InGa₂AlO₆ in R3, no. 146 by PBE → total (electronic + ionic) dielectric constant 15
FePtNi₆ in Cmcm, no. 63 by PBEsol → magnetization M 0.9 μB per atom
Ni2Ag3Al3 in P4mm, on the lattice of Ni2Cu3Al3 by PBEsol → DOS within ~0.2 eV of EF 0.302 states/eV per atom
HfSSe in C2/m, no. 12, at 3 GPa by r2SCAN+rVV10 (remark: without LO-TO splitting) → top zone-centre optical mode 324 cm^-1